First-principles data

a single Ir adatom at an Ag-substituted B-type step of Ir(111), with every second edge atom replaced by Ag was studied in transition-state theory on PBEsol with r2SCAN+rVV10's prefactor (remark: the same calculation in r2SCAN+rVV10 missed its lab check on barriers; the adatom is metastable, as it's lower once it enters or rearranges the surface; the added element's arrangement is assumed), where its ledge-diffusion hop rate per path along the step bottom at 25 °C equals 5.8 s⁻¹, its ledge-diffusion hop rate per path along the step bottom at 100 °C equals 1200 s⁻¹, its ledge-diffusion hop rate per path along the step bottom at 250 °C equals 510000 s⁻¹ and its ledge-diffusion hop rate per path along the step bottom at 400 °C equals 1.5e+07 s⁻¹. Within r2SCAN+rVV10//rev-vdW-DF2, the reaction CH3NH* → CH3* + NH* on Al/Sc-terminated Al3Sc(111) (remark: not checked against measurements) is found to have a reaction energy with each species adsorbed separately of -1.02 eV. anatase TiO2 with 2 N for O and 1 O vacancy in 8 formula units (lowest arrangement found, stress-free, space group C2/m, the ideal anatase cell's axes a ≤ b) was studied in PBEsol on r2SCAN+rVV10 geometries (remark: not checked against measurements), where its mean Born effective charge Z*<sub>aa</sub> of Ti equals 6.03 e, its average Ti Born charge Z* parallel to b equals 5.40 e, its average c-axis Born charge of titanium equals 5.62 e, its mean Born effective charge Z*<sub>aa</sub> of O equals -3.58 e, its average O Born charge Z* parallel to b equals -2.47 e and its average c-axis Born charge of oxygen equals -2.94 e. Within RPBE, S substituting for Si at the coincidence interface of tetragonal MoSi2(110) with N-terminated wurtzite AlN(000-1) (one solute atom per 0.71 nm², with AlN strained -2.8% and -3.1% to fit a 4:9 surface-cell match at 0.1° rotation) (remark: the same calculation in r2SCAN missed its lab check; an idealized interface, with no sites tried inside the AlN; the conductor would break within itself first; the fracture surfaces are metastable) is found to have a solute-induced change in the work of separation per solute atom in the Rice-Wang model, solute on the MoSi<sub>2</sub> side after fracture (negative = embrittling) of -2.30 eV.